Computed values

Tl3WO3F3 in R3, No. 146 by r²SCAN (remark: doubtful: it relaxed to a cell whose proportions differ from the given one's by over 8%) → formation enthalpy -2.09 eV per atom
Mn3SiTe4 in I-42m, No. 121 by PBEsol (remark: not the ground state) → formation enthalpy 0.19 eV per atom
Pb2HfNbO6 in I4mm by r²SCAN → formation enthalpy -2.43 eV per atom
IrCuAl2 in Cmme, No. 67 by N12 → formation enthalpy -0.67 eV per atom